Simulation summary

We ran r²SCAN on the (311) surface of Fe6Ga2N (Fm-3m) and found that its work function is 4.44 eV.

We ran r²SCAN on the (110) surface of In2SnTe (I-42d) and found that its ionization potential is 4.65 eV.

When CdIn3GeN5 (P21) is calculated with r²SCAN, the volume is 14.6 Å³ per atom.

When CsMg4Sb3 (P4/mmm) is calculated with HSE, the computed least direct gap is 1.60 eV and the computed band gap with spin-orbit coupling is 1.25 eV.

We ran r²SCAN on LiAgZn₄Al₂O₈ (Pm, no. 6) and found that its shear modulus is 43 GPa and its Young's modulus is 115 GPa.

When normal spinel magnesium orthostannate is calculated with r2SCAN for the defects, against the other code's G0W0 band edges, the p-type doping limit above G0W0's valence-band top is 2.57 eV and the n-type doping limit below G0W0's conduction-band bottom is -0.55 eV.

When SrZn₂(AsO₄)₂ (P2₁/c, no. 14) is calculated with r²SCAN, the formation energy is -1.88 eV per atom.

We ran r²SCAN on Fe₂₃B₆ (Cmmm, no. 65) and found that its energy above competing phases is 12 meV/atom, its cohesive energy is 5.12 eV/atom and its states at Fermi level is 0.44 per eV per atom.

When CuAlF₆ (R3̄, no. 148) (start: r²SCAN) is calculated with DFT (r2SCAN), the band gap of the r2SCAN run from which G0W0 starts is 2.00 eV.

When hematite (iron(III) oxide) is calculated with r2SCAN+U, the largest atomic moment is 3.89 μB, the magnetisation is 0.00 T and the lead of parallel spins over the best other order is -254 meV per magnetic atom. As measured, Fe2O3 (R-3c) has an ordered moment of 5 μB (α, corundum, for Fe, approximate, neutron diffraction) and a saturation magnetisation of 0.003 T (α, 298 K, canted antiferromagnet, weak moment).

We ran r²SCAN on the (0001) surface of Ti6TaZn3Ga18 (R-3) and found that its adsorption energy of whole H2 in r2SCAN is -0.53 eV.

When Ru₂HfGe (Fm3̄m, no. 225) is calculated with the study of doping limits (r2SCAN, against HSE06's band edges), the p-type doping limit above the valence-band top is -1.63 eV and the n-type doping limit below the conduction-band bottom is 0.27 eV.

We ran r2SCAN+U on Mn₂Ti₃SnO₁₂ (P2₁, no. 4) and found that its bulk modulus is 223 GPa.

We ran r²SCAN on BaSc₄Ru₄ (I4/mmm, no. 139) and found that its formation energy is -0.30 eV per atom.

When Ir₂AsP₃ (P2₁, no. 4) is calculated with r2SCAN+rVV10, the computed band gap is 0.67 eV.

When MgNiGa₂ (Cmcm, no. 63) is calculated with r2SCAN+rVV10, the shear modulus is 45 GPa and the Young's modulus is 118 GPa.

When GaAl3Te6 (P1) is calculated with r²SCAN, the shear modulus is 18 GPa and the Young's modulus is 43 GPa.

When TmCrO₄Cl (C2/m, no. 12) is calculated with r²SCAN, the density is 4.94 g/cm³ and the energy above competing phases is -32 meV/atom.

When the (001) surface of PdCu47Ge6 (P1) is calculated with the study of adsorption in HSE06 (starting from r2SCAN's structures) (remark: on one of two sides that nearly tie), the adsorption energy of H by HSE06 is -0.36 eV and the adsorption energy of H less that of CO by HSE06 is 0.53 eV.

We ran r²SCAN on Ac₂SeS (R3̄m, no. 166) and found that its density is 7.83 g/cm³, its cohesive energy is 5.36 eV/atom and its states at Fermi level is 0.438 per eV per atom.

We ran the study of adsorption in HSE06 (starting from r2SCAN's structures) on Hf₆Ge₅(100) surface (Ibam, no. 72) and found that its adsorption energy of H by HSE06 is -1.01 eV.

When Fe₃CoRh₄ (P4/mmm, no. 123) is calculated with r²SCAN, the bulk modulus is 213 GPa.

When pyrochlore Gd₂Mn₂O₇(110) surface is calculated with r²SCAN (remark: may be polar), the surface energy is 1.43 J/m².

We ran r²SCAN on Nb₂MoC₃ (P3̄m1, no. 164) and found that its bulk modulus is 323 GPa.